First-principles data

Formula & Symmetry & Theory & Result & measured \\
\hline
GaPd6Nb & P4/mmm, no. 123 & r2SCAN & 11 component of the elastic stiffness tensor in Voigt notation 277 GPa; 12 component of the elastic stiffness tensor in Voigt notation 154 GPa; 13 component of the elastic stiffness tensor in Voigt notation 152 GPa; 33 component of the elastic stiffness tensor in Voigt notation 263 GPa; 44 component of the elastic stiffness tensor in Voigt notation 97.6 GPa; 66 component of the elastic stiffness tensor in Voigt notation 106 GPa & - \\
Tl2S & P31m & r2SCAN+rVV10 & splitting of the top two valence bands 0.00 eV & - \\
C14H12Cl2N2 & P2_1/c, no. 14 & r2SCAN+rVV10 & C 2p electron count per atom (filled states) 2.8; occupied C 2p band centre relative to the VBM -4.80 eV; H 1s electron count per atom (filled states) 0.7; occupied H 1s band centre relative to the VBM -5.31 eV; N 2p electron count per atom (filled states) 3.1; occupied N 2p band centre relative to the VBM -4.14 eV & - \\
As4S4 & C2/c, no. 15 & r2SCAN+rVV10 & convex hull distance ΔE_hull 0.0 meV per atom; atomization energy per atom 3.23 eV atom⁻¹; density ρ 3.54 g cm⁻³ & As4S4 (realgar, P21/c): density = 3.56 g/cm³ (specific gravity) \\
ScMgAl2 & Cmcm & r2SCAN & formation enthalpy -0.32 eV atom⁻¹ & - \\
MgPt12In3 & P4/mmm & r2SCAN & DOS at E_F 0.80 per eV per atom & - \\
Al9Pd3Ba2 & C2/c, no. 15 & r2SCAN & Drude plasma energy ħΩ_p 2.77 eV; Fermi velocity v_F (rms) 4.90 ×10⁵ m/s; product of electrical resistivity ρ and carrier mean free path λ 33.5 ×10⁻¹⁶ Ω m²; minimum plasma energy ħω_p 1.83 eV; ω_p,max 3.16 eV; ρλ product along the best axis 26.7 ×10⁻¹⁶ Ω m² & - \\
Cu5Pt2Pd2 & P-1, no. 2 & r2SCAN & shear modulus 54.0 GPa; Young's modulus (Y) 148 GPa; Poisson's ratio 0.37; density ρ 12.8 g cm⁻³; bulk modulus (K) 189 GPa; universal anisotropy index A^U 1.7 & - \\
Ca6CoN5 & P63/mcm & r2SCAN shifted to the HSE06 gap & real part of the refractive index at 589 nm with the electric field perpendicular to c 2.62; refractive index along the c axis at 589 nm 2.27 & - \\
Ca2GeO4 & P21/c & r2SCAN shifted to the HSE06 gap & principal index of refraction at λ = 589 nm with vibration direction 8° from c 1.79; n (λ = 589 nm, E nearly ⊥ bc) 1.81; b-axis refractive index at 589 nm 1.81 & - \\
Al2Pd5ScY2 & P4/mbm, no. 127 & r2SCAN & mean net atomic charge of Y from Bader analysis 1.72 e; mean net atomic charge of Sc from Bader analysis 1.64 e; mean net atomic charge of Pd from Bader analysis -1.62 e; mean net atomic charge of Al from Bader analysis 1.51 e & - \\
Pb4CaSe5 & I4/mmm, no. 139 & r2SCAN shifted to the HSE06 gap with spin–orbit coupling & computed absorption onset relative to the band gap 0.00 eV; absorption threshold for vertical transitions at α = 10 μm⁻¹ 1.25 eV; direct contribution to the absorption coefficient at 589 nm 34 per μm; η_max of an ideal 0.5 μm thick solar cell (direct transitions only) 15.4 % & - \\
NiMoAs2 & P6_3/mmc, no. 194 & HSE06 & computed bandgap energy 0.00 eV & - \\
AlMnCr2 & P4mm, no. 99 & r2SCAN & Drude plasma energy ħΩ_p 3.45 eV; Fermi velocity v_F (rms) 3.22 ×10⁵ m/s; product of electrical resistivity ρ and carrier mean free path λ 14.9 ×10⁻¹⁶ Ω m²; minimum plasma energy ħω_p 2.22 eV; ω_p,max 3.92 eV; ρλ product along the best axis 12.0 ×10⁻¹⁶ Ω m² & - \\
AgIrSr5 & C2/c, no. 15 & r2SCAN & N(E_F) with SOC 0.57 per eV per atom & - \\
Li4MnF7 & P-1 & r2SCAN+U & volume 9.7 Å^3/atom & - \\
Hf7CeO16 & P-1, no. 2 & r2SCAN & mean net atomic charge of Ce from Bader analysis 2.41 e; mean net atomic charge of Hf from Bader analysis 2.73 e; mean net atomic charge of O from Bader analysis -1.34 e & - \\
CoNi2AgF8 & Cmmm, no. 65 & HSE06 & computed bandgap energy 0.54 eV & - \\
Hf2ScSi2 & P4/mbm, no. 127 & r2SCAN & Sc 3d electron count per atom (filled states) 1.9; occupied Sc 3d band center relative to the Fermi level -1.45 eV; Hf 5d electron count per atom (filled states) 3.2; occupied Hf 5d band center relative to the Fermi level -2.12 eV; Si 3p electron count per atom (filled states) 3.0; occupied Si 3p band center relative to the Fermi level -3.16 eV & - \\
ScHo2K3O6 & C2/m, no. 12 & r2SCAN shifted to the HSE06 gap & refractive index extrapolated to infinite wavelength 1.82; high-frequency dielectric constant 3.30; 589 nm refractive index 1.85; static electronic birefringence 0.073; birefringence at a wavelength of 589 nm 0.079; Abbe number 42 & - \\
GaZnON & Pmc2_1, no. 26 & r2SCAN & splitting of the top two valence bands 0.08 eV & - \\
Rh3Si2 & P-3m1 & r2SCAN & imaginary dielectric function ε_2 (interband only) at 0.5 eV 29; imaginary dielectric function ε_2 (interband only) at 0.75 eV 20; imaginary dielectric function ε_2 (interband only) at 1 eV 18; imaginary dielectric function ε_2 (interband only) at 1.25 eV 18; imaginary dielectric function ε_2 (interband only) at 1.5 eV 19; imaginary dielectric function ε_2 (interband only) at 2 eV 18 & - \\
NbCs3Te2S2 & Fmm2, no. 42 & r2SCAN+rVV10 & effective electron mass in the b direction 0.71 m0; m_e*[100] 1.4 m0; electron effective mass along c 1.9 m0 & - \\
Lu2SrS4 & Pnma, no. 62 & r2SCAN & mean net atomic charge of Sr from Bader analysis 1.56 e; mean net atomic charge of Lu from Bader analysis 2.00 e; mean net atomic charge of S from Bader analysis -1.39 e & - \\